Mg4Se3S in Pm-3m (+2.4% shear deformation between [001] and [110]) was studied in PBEsol, where its E_strain equals 1.581 meV atom⁻¹ and its tangential stress equals 1.048 GPa.
α-MoTe2 (-1% strain applied along the [11-20] axis) was studied in vdW-DF-cx, where its E_strain equals 1.089 meV atom⁻¹ and its uniaxial stress σ (positive in tension) equals -1.294 GPa.
Sc3InGa2N6 in Cm (under biaxial strain of +1.5% in the (001) plane, other dimensions fixed) was studied in PBEsol, where its E_strain equals 6.661 meV atom⁻¹ and its direction-averaged in-plane stress σ_ip (positive for tension) equals 6.300 GPa.
K2PtC2 in P-3m1 (+3% strain applied along the [11-20] axis) was studied in r2SCAN, where its E_strain equals 1.904 meV atom⁻¹ and its uniaxial stress σ (positive in tension) equals 0.859 GPa.
Within WC, a sheet of GaS (isotropic in-plane strain of -1.2%) is found to have an E_strain of 2.551 meV atom⁻¹ and an average in-plane stress (tensile positive) of -1.260 N/m.
Within PBE, InAlO3 in R32 (under biaxial strain of -3.6% in the (10-10) plane, other dimensions fixed) is found to have an E_strain of 41.32 meV atom⁻¹ and a direction-averaged in-plane stress σ_ip (positive for tension) of -17.87 GPa.
TaVO5 in P21/m (biaxial ε_∥ = -2%, (100) plane) was studied in PBE, where its E_strain equals 12.67 meV atom⁻¹ and its direction-averaged in-plane stress σ_ip (positive for tension) equals -7.296 GPa.
Within SevenNet-0 (machine-learned potential), CuMnO2 in P-1 (-1.5% uniaxial strain along [001]) is found to have an E_strain of 0.885 meV atom⁻¹ and a uniaxial stress σ (positive in tension) of -1.545 GPa.
Within PET-OMat-S (machine-learned potential), Y2ScInN4 in R3m (under biaxial strain of +1% in the (11-20) plane, other dimensions fixed) is found to have an E_strain of 3.157 meV atom⁻¹ and a direction-averaged in-plane stress σ_ip (positive for tension) of 3.714 GPa.
Within LDA, PtNi3Ge4 in Pmc21 (+4.5% strain applied along the [100] axis) (remark: doubtful) is found to have an E_strain of 9.404 meV atom⁻¹.
Au4Ag5Sn3 in P3m1 (biaxial ε_∥ = +2.4%, (0001) plane) was studied in PET-OMat-S (machine-learned potential), where its E_strain equals 7.471 meV atom⁻¹ and its direction-averaged in-plane stress σ_ip (positive for tension) equals 2.486 GPa.
AlNO4 in P3121 (+4.5% shear deformation between [0001] and [1-100]) was studied in PET-MAD-S 1.6 (machine-learned potential), where its E_strain equals 3.311 meV atom⁻¹ and its tangential stress equals 2.284 GPa.